Calculated properties

1. rubidium lanthanum palladium oxide (RbLaPdO<sub>3</sub>) (space group Imm2, orthorhombic): MACE-MPA-0 (machine-learned potential) (remark: without LO-TO splitting) highest-frequency Γ mode without LO–TO splitting 505 cm-1
2. thulium gadolinium molybdenum phosphide (TmGdMo<sub>12</sub>P<sub>7</sub>) (space group P-6, hexagonal): PBE+U lattice constant a 10.63 Å, c 3.309 Å
3. intermetallic Y<sub>3</sub>Hf<sub>3</sub>CoHg<sub>2</sub> (space group Amm2, orthorhombic): GGA-PBE (remark: doubtful: it includes the strain energy of another functional's geometry) E<sub>f</sub> -0.19 eV per atom
4. Ge5SSeTe3 (space group Cm), uniaxial strain ∥ [010]: +2%: DFT-LDA (remark: doubtful: the gap is so narrow that the bands may be inverted) CBM effective mass 0.15 mₑ
5. iron aluminum oxide (FeAl<sub>2</sub>O<sub>4</sub>) (space group Fd-3m, cubic): GGA-PBE largest local spin magnetic moment μ<sub>spin</sub> 3.480 μ_B
6. SiGe (space group R-3m): GGA-PBE average volume per atom 22.0 Å³ per atom
7. cobalt vanadium silicide (CoVSi<sub>2</sub>) (space group Pmmm, orthorhombic): PET-OMat-S (machine-learned potential) K<sub>0</sub> 181 GPa
8. scandium indium aluminum oxide (ScInAl<sub>2</sub>O<sub>6</sub>) (space group R3, rhombohedral), -1% (10-10) biaxial strain: GGA-PBEsol energy relative to the unstrained structure 2.196 meV atom⁻¹, average in-plane normal stress (+ tensile, − compressive) -3.206 GPa
9. niobium manganese silicide (Nb<sub>2</sub>MnSi<sub>6</sub>) (space group C222, orthorhombic), +3% (001) biaxial strain: GGA-PBEsol calculated energy gap 0.00 eV
10. nickel silicide (NiSi) (space group Pnma, orthorhombic), lattice fixed to that of NiGe: GGA-PBE electronic density of states near the Fermi level (within about 0.2 eV) 0.341 states/eV per atom
11. PtTe (space group R-3m), +2% biaxial strain in the (0001) plane: PBE+D3(BJ) electronic density of states near the Fermi level (within about 0.2 eV) 0.496 states/eV per atom, Fermi-surface average of v<sub>F</sub> 7.883 10⁵ m/s, energy relative to the unstrained structure 8.354 meV atom⁻¹, average in-plane normal stress (+ tensile, − compressive) 3.112 GPa
12. scandium lutetium oxide (ScLuO<sub>3</sub>) (space group R-3c, rhombohedral): MACE-MPA-0 (machine-learned potential) average volume per atom 13.5 Å³ per atom